Calculated properties

bare Mo(110) as against amorphous SiO₂ with 4.1 × 10¹⁴ OH/cm², initial uptake of MoCl5 after the inhibitor butylphosphonic acid (100 Pa; a full layer wherever it stays), precursor at 10 Pa by transition-state theory on r2SCAN+rVV10 (no better than guessing on published processes) (remark: this method missed its lab check on sticking probabilities; first steps on ideal surfaces, not a film's selectivity; one patch of a glass that a learned potential made; the limits are for a further step that takes 1 s or no time; the slab has a lower form; this approach missed its lab check on selectivity; uptake on SiO2 is rough) => minimum log10 ratio of the uptake rate on Mo(110) to that on SiO₂ at 250 °C -33.0, upper limit of log10 of the uptake rate on Mo(110) over that on SiO₂ at 250 °C 4.6